Si(111), with one Cl on each top Si atom, then modified (Cl replaced by F: 5.2 per nm²), recoil ejection of SiF from the surface, kick along the outward normal to the group SiF as a whole, which has 3 Si-Si bonds to the surface and whose Si lies 2.06 Å below the highest atom, 1.15 nm² cell at 0 K, one trajectory after a recoil of 7.684 eV by r2SCAN molecular dynamics => peak restoring force on the SiF group 4.58 eV/Å, Δz(SiF) at peak force 1.03 Å, polar emission angle of SiF on clearing the surface 1 deg, lateral kinetic energy of SiF as it clears the surface 0.00 eV, kinetic energy of SiF in its center-of-mass frame as it clears the surface 0.00 eV, slab kinetic energy at the moment of SiF escape 0.68 eV